Computed values

reaction dmpd* + O* → CH3C(CH)CHC(CH2)CH3* + OH* on Ru(0001), dmpd: 2,4-dimethylpentadienyl
functional: rev-vdW-DF2
remark: not checked against measurements
reaction energy at infinite separation of the adsorbed species: 0.29 eV

tetragonal (P42/nmc) HfO₂ with uncompensated O vacancies on 1.56% of the O sites, in-plane lattice fixed to that of the (111)-oriented polar phase under +2% biaxial strain, own lowest-energy orientation, Hf₃₂O₆₃ supercell
functional: r²SCAN+rVV10
remark: this method missed its lab check; the tetragonal cell is distorted, and is tetragonal only on average
εr^S (static, mean): 32.9
zero-frequency out-of-plane permittivity, strain-clamped, with the fourfold axis roughly 55° from the film normal: 26.2
smallest principal component of the clamped static dielectric tensor: 17.4
median principal value of the static relative permittivity tensor, constant strain: 30.5
largest principal static dielectric constant at fixed strain: 51.0

gaseous Ru(cod)(CO), name: carbonyl(1,5-cyclooctadiene)ruthenium
functional: ωB97M-V without VV10//ωB97X-D3(BJ)
μ: 2.07 D

the aqueous equilibrium [NbOF3(H2O)2] ⇌ [NbOF3(OH)(H2O)]⁻ + H⁺
functional: ωB97M-V/SMD//B3LYP-D4 with 12 explicit outer waters plus a DLPNO-CCSD(T) correction found without them
remark: the same calculation in ωB97M-V/SMD missed its lab check; the method's mean absolute error on like measurements is 1.9 log units
pK_a at 25 °C: 3.9

the aqueous conversion of [Sr(C2H6O7P2)(H2O)5] (square antiprismatic, singlet, ligand bound by 1 alcohol OH and 2 phosphoryl O, protonated at coordinated alcohol O and phosphoryl O ×2) to [Sr(C2H6O7P2)(H2O)7] (capped square antiprismatic, singlet, ligand bound by 1 alcohol OH and 1 phosphoryl OH, protonated at coordinated alcohol O, coordinated phosphoryl O and phosphoryl O), balanced by liquid water; ligand, in any protonation state: 1-hydroxyethane-1,1-diphosphonate
functional: r²SCAN-D4/SMD//B3LYP-D4 with no outer waters
remark: not checked against measurements
standard ΔG at 25 °C: 12.5 kJ mol⁻¹

the reaction AlCl2* → AlCl* + Cl* on Al-terminated Al3Ti(110)
functional: optB88-vdW//rev-vdW-DF2
remark: this method puts whole depositions too far uphill
reaction energy at infinite separation of the adsorbed species: 0.34 eV

the reaction SiH2I2* → SiHI2* + H* on Si-terminated CoSi2(111)
functional: harmonic transition-state theory on RPBE//rev-vdW-DF2
remark: the saddle is mainly another motion than the bond's breaking; the reactant is unbound in this method, so this means little
200 °C forward rate constant, log10(k/s⁻¹): 9.9
300 °C forward rate constant, log10(k/s⁻¹): 10.3
400 °C forward rate constant, log10(k/s⁻¹): 10.6

vapor-phase exchange reaction of RuCl₄ with SiH₃N(CH₃)₂ yielding Ru(N(CH₃)₂)Cl₃ and SiH₃Cl
functional: transition-state theory with Eckart tunneling on ωB97M-V//ωB97X-D3(BJ) (ωB97X-V for some structures)
remark: not checked against measurements; a ground state's spin is unsure; overstated, as the saddle lies below the reactants
log10 rate constant (cm3 molecule-1 s-1, 100 °C, high-P limit): -11.5
log10 rate constant (cm3 molecule-1 s-1, 200 °C, high-P limit): -12.4
log10 rate constant (cm3 molecule-1 s-1, 300 °C, high-P limit): -13.0
log10 rate constant (cm3 molecule-1 s-1, 400 °C, high-P limit): -13.3

the gas-phase dissociative ionization e⁻ + AlMe3(CO) → AlMe3 + CO⁺ + 2 e⁻
functional: ωB97M-V//ωB97X-D3(BJ)
remark: not checked against measurements
thermochemical threshold at 0 K: 14.48 eV

bare NiSi(010), in the setting Pnma, whose b is the shortest axis, surface Si atom (bonded to 4 Ni and Si, and to Pt of the adsorbate; 0.3 Å above the adsorbate-free surface's top heavy atom) beside reacted Pt(MeCp)Me3 (split into C8H13Pt (on Si) and CH3 (on Si)), coverage 0.89 per nm²
functional: r²SCAN ΔSCF on r²SCAN+rVV10 geometries
remark: its lab check passed, but had no case like this; the thin slab distorts; the surface is metastable, as it has a lower form; other products may be lower
silicon 2p3/2 electron binding energy below the Fermi level after calibration against a single experimental peak: 99.38 eV
Si 2p3/2 relative binding energy (substrate line set to zero): -0.19 eV
initial-state part of BE(Si 2p3/2) − BE(substrate Si 2p3/2): -0.14 eV
final-state contribution to the Si 2p3/2 core-level shift relative to the substrate peak: -0.05 eV

CO adsorbed on Si-terminated C54-TiSi2(111) precovered with 13.2 Si per nm², 1.36 nm² cell
functional: r²SCAN+rVV10//rev-vdW-DF2
remark: the same calculation in rev-vdW-DF2 missed its lab check on clean surfaces; the surface itself rearranges; the search may have missed a lower arrangement of the layer
E_ads (negative if bound): -0.87 eV
change in adsorption energy relative to the clean surface (positive = weaker binding): 0.50 eV

amorphous InGaZnO_x (In/Ga/Zn molar ratio 4/2/3), Zn atom (bonded to 4 O at 1.93 to 2.00 Å), undefected host, quenched structure no. 6
functional: HSE06 on r²SCAN geometries
remark: such values missed their lab check; a learned potential made the glass
⁶⁷Zn C_Q: 14.3 MHz

single gas-phase pair of neutral Se atoms, head-on impact, CM-frame energies, lowest electronic state obtained
functional: scalar-relativistic Hartree-Fock
remark: not checked against measurements
classical turning point at 1000 eV: 0.609 angstrom
classical turning point at 3000 eV: 0.4237 angstrom

scission of CH₃OH* into CH₃O* and H* on the (011) face of PtSi terminated by Si (axes b < a < c)
functional: rev-vdW-DF2
remark: this method missed its lab check
energy barrier for the surface reaction from the adsorbed initial state: 0.29 eV
transition-state energy relative to the gas-phase reactant: -0.52 eV

amorphous TiO₂ network, reaction Ti-O + H2O → Ti-OH + H-O of one molecule with one Ti-O bond, lowest located in a site search for this bond type
functional: rev-vdW-DF2 on r²SCAN+rVV10 geometries
remark: barely checked against measurements; a learned potential made the glass; probably about 0.2 eV too low, to judge by coupled cluster on molecules; the search is unsure in glasses with a metal; the attacked bond doesn't fully break
saddle-point energy (isolated molecule + pristine glass taken as zero): -0.25 eV

CaPd₃O₄ in No. 223, structure optimized with r2SCAN
functional: PBEsol + Boltzmann transport with a constant relaxation time
remark: the same calculation in r2SCAN missed its lab check on Hall coefficients for a constant mean free path; it has a gap, or nearly one, in some functional, so may be no metal
ordinary RH (295 K, B → 0): 23.4 ×10⁻¹⁰ m³/C